{"formula": "Ni₃O₄Zn", "sg": "#166", "case": "-2% (0001) biaxial strain", "xc": "PET-OMat-S (machine-learned potential)", "energy relative to the unstrained cell [meV/atom]": 7.238, "mean in-plane stress, positive in tension [GPa]": -6.295}
{"formula": "AgNi₂Sn", "sg": "#225", "case": "+1.6% (111) biaxial strain", "xc": "PET-OMat-S (machine-learned potential)", "energy relative to the unstrained cell [meV/atom]": 5.569, "mean in-plane stress, positive in tension [GPa]": 3.716}
{"formula": "Ag₂O₂Pd", "sg": "#71", "case": "sheared by +1.5% between the [010] and [001] axes", "xc": "optB88-vdW", "energy relative to the unstrained cell [meV/atom]": 0.093, "shear stress [GPa]": 0.138}
{"formula": "HfS₂Se₂Sn", "case": "two-dimensional crystal, +1.6% in-plane uniaxial strain perpendicular to the shortest lattice vector, other dimensions fixed", "xc": "PET-OMat-S+D3(BJ) (machine-learned potential)", "energy relative to the unstrained cell [meV/atom]": 1.781, "uniaxial stress, positive in tension [N/m]": 0.868}
{"formula": "Ba₂O₆SnTi", "sg": "#123", "case": "-1.5% (110) biaxial strain", "xc": "DFT-PBEsol", "energy relative to the unstrained cell [meV/atom]": 7.069, "mean in-plane stress, positive in tension [GPa]": -5.521}
{"formula": "Fe₂MnNi₇Pt₂", "sg": "#47", "case": "-1% uniaxial strain parallel to [001]", "xc": "PET-OMat-S (machine-learned potential)", "energy relative to the unstrained cell [meV/atom]": 0.571, "uniaxial stress, positive in tension [GPa]": -1.497}
{"formula": "Nb3AsP2", "sg": "C2", "case": "-1.6% biaxial strain in the (001) plane", "xc": "DFT-r2SCAN", "energy relative to the unstrained cell [meV/atom]": 12.17, "mean in-plane stress, positive in tension [GPa]": -7.389}
{"formula": "C14 Fe₂Ti", "case": "+3% strain along [112̄0], no Poisson relaxation", "xc": "EAM (force field)", "energy relative to the unstrained cell [meV/atom]": 10.67, "uniaxial stress, positive in tension [GPa]": 8.277}
{"formula": "Al5As2Sb3", "sg": "I-4m2", "case": "+0.5% biaxial strain in the (001) plane", "xc": "DFT-PBEsol", "energy relative to the unstrained cell [meV/atom]": 0.345, "mean in-plane stress, positive in tension [GPa]": 0.436}
{"formula": "Br₃Cl₃Cs₂Pb₂", "sg": "#166", "case": "+1% (0001) biaxial strain", "xc": "rev-vdW-DF2", "energy relative to the unstrained cell [meV/atom]": 0.556, "mean in-plane stress, positive in tension [GPa]": 0.223}
{"formula": "NbVO4", "sg": "Cmmm", "case": "+2.25% uniaxial strain along [001]", "xc": "MACE-MPA-0 (machine-learned potential)", "energy relative to the unstrained cell [meV/atom]": 4.512, "uniaxial stress, positive in tension [GPa]": 5.529}
{"formula": "rock-salt LiCl", "sg": "Fm-3m", "case": "+3% biaxial strain in the (111) plane, other dimensions held", "xc": "DFT (LDA)", "energy relative to the unstrained cell [meV/atom]": 7.956, "mean in-plane stress, positive in tension [GPa]": 2.606}
{"formula": "Cu₅Zn₈", "sg": "#217", "case": "+0.5% (001) biaxial strain", "xc": "PET-OMat-S (machine-learned potential)", "energy relative to the unstrained cell [meV/atom]": 0.338, "mean in-plane stress, positive in tension [GPa]": 0.823}
{"formula": "CoFe₉PdPt", "sg": "#6", "case": "-0.8% uniaxial strain parallel to [001]", "xc": "EAM (force field)", "energy relative to the unstrained cell [meV/atom]": 0.487, "uniaxial stress, positive in tension [GPa]": -1.658}
{"formula": "N₄PSc₄Ti", "sg": "#8", "case": "-4.5% (100) biaxial strain", "xc": "MACE-MPA-0 (machine-learned potential)", "energy relative to the unstrained cell [meV/atom]": 56.01, "mean in-plane stress, positive in tension [GPa]": -14.77}
{"formula": "beta-Al₂Ca₃N₄", "case": "+2% uniaxial strain parallel to [001]", "xc": "PET-OMat-S (machine-learned potential)", "energy relative to the unstrained cell [meV/atom]": 2.307, "uniaxial stress, positive in tension [GPa]": 2.682}